Calculated properties

B at a subsurface interstitial site of W(110), B coverage of 1.8 atoms/nm², most favorable site at most 2.15 Å beneath the surface
functional: rev-vdW-DF2
lowest of the three B normal-mode frequencies in a rigid host: 587 cm^-1
B vib. freq. (fixed host, 2nd highest of 3 modes): 599 cm^-1
frequency ν of the stiffest of the three localized B modes with the host held fixed: 895 cm^-1

atomic B on the Al/Rh-terminated RhAl(110) surface, 1.3 B atoms/nm², most stable site
functional: rev-vdW-DF2
lowest of the three B normal-mode frequencies in a rigid host: 259 cm^-1
B vib. freq. (fixed host, 2nd highest of 3 modes): 554 cm^-1
frequency ν of the stiffest of the three localized B modes with the host held fixed: 595 cm^-1